LiZrPtAl in F-43m
functional: DFT-r2SCAN
avg. Bader vol. (Li): 3.2 Å3
avg. Bader vol. (Zr): 14.6 Å3
avg. Bader vol. (Pt): 34.4 Å3
avg. Bader vol. (Al): 11.2 Å3

Rb2BaHg2Se4 in C2/m
functional: r2SCAN+rVV10
avg. Bader vol. (Rb): 29.8 Å3
avg. Bader vol. (Ba): 26.6 Å3
avg. Bader vol. (Hg): 25.8 Å3
avg. Bader vol. (Se): 38.4 Å3

Sc3RhO in Cmcm
functional: DFT-r2SCAN
avg. Bader vol. (Sc): 11.9 Å3
avg. Bader vol. (Rh): 31.1 Å3
avg. Bader vol. (O): 12.8 Å3

TlHg2Br5 in Cmcm
functional: r2SCAN+rVV10
avg. Bader vol. (Tl): 34.0 Å3
avg. Bader vol. (Hg): 22.2 Å3
avg. Bader vol. (Br): 34.7 Å3

Rh2MnIn in Fm-3m
functional: DFT-r2SCAN
avg. Bader vol. (Rh): 17.9 Å3
avg. Bader vol. (Mn): 10.9 Å3
avg. Bader vol. (In): 14.4 Å3

MnSnWO6 in P-31c
functional: r2SCAN+U
avg. Bader vol. (Mn): 10.6 Å3
avg. Bader vol. (Sn): 9.9 Å3
avg. Bader vol. (W): 8.5 Å3
avg. Bader vol. (O): 13.3 Å3

alpha-quartz-type FePO4 in P3121
functional: r2SCAN+U
avg. Bader vol. (Fe): 9.8 Å3
avg. Bader vol. (P): 2.8 Å3
avg. Bader vol. (O): 17.6 Å3

K3TmBi2S6 in C2/m
functional: r2SCAN+rVV10
avg. Bader vol. (K): 20.7 Å3
avg. Bader vol. (Tm): 14.7 Å3
avg. Bader vol. (Bi): 21.9 Å3
avg. Bader vol. (S): 32.0 Å3